DFT results

Zn₂Mn₃O₈ [C2/m]; r2SCAN meta-GGA; bulk modulus: 167 GPa
BaAlH₅ [Pna2₁]; r2SCAN meta-GGA; volume: 11.7 Å³ per atom
NaSbTe₂ [R-3m]; r2SCAN meta-GGA; volume: 31.7 Å³ per atom
CsWF₇ [Pa-3]; r2SCAN meta-GGA; energy of formation: -3.02 eV per atom
calcium ferrite-type CaAl₂O₄ [Pnma]; r²SCAN+rVV10; density: 4.02 g/cm³; energy above competing phases: 21 meV/atom; cohesive energy: 6.38 eV/atom [experiment: CaAl2O4 (P21/c): density 2.98 g/cm³ (printed as relative density)]
DyTiO₃Cl [C2/m]; the study of doping limits (r²SCAN, against HSE06's band edges); n-type doping limit below the conduction-band bottom: -0.27 eV
MgCdSi2P4 [I-4], Cu on Cd's site; the study of a defect (r²SCAN, along one configuration coordinate); width of the defect's emission band at half its height, at 300 K: 0.19 eV
Hf₂S [C2/m]; r2SCAN meta-GGA; energy of formation: -0.96 eV per atom
Zr₄O₅N₂ [I4cm]; r²SCAN+rVV10; density: 6.01 g/cm³; energy above competing phases: -4 meV/atom; cohesive energy: 7.54 eV/atom
ScInTe₂ [R-3m]; r2SCAN meta-GGA; energy of the cheapest swap of two unlike atoms: 1.62 eV
La₂₇Pt₁₇Ge [P1]; r2SCAN meta-GGA (remark: the magnetic order is undecided); net moment: 0.02 μB per atom
TbMn4Si2 [Cmmm]; r2SCAN meta-GGA; volume: 15.6 Å³ per atom
La2InGe2 [P4/mbm]; r2SCAN meta-GGA; energy of formation: -0.87 eV per atom
chalcopyrite CdSiAs₂; a search for surface states (r²SCAN+rVV10) (remark: may differ on a face or cut of like energy); theoretical reach of empty surface states into the gap: 0.31 eV; theoretical reach of filled surface states into the gap: 0.00 eV; theoretical part of the gap that surface states fill: 0.31 eV
Ca₂₇CrO₉(O₂)₂₂ [I4mm]; r2SCAN meta-GGA; energy of formation: -2.11 eV per atom
ordered InAs₀.₇₅P₀.₂₅ [Pmm2], Ga at an interstitial site (Gaᵢ); a hydrogen-like model (on r²SCAN+rVV10's band mass) (remark: a hydrogen-like estimate); defect's donor level, below the conduction-band bottom: 0.00 eV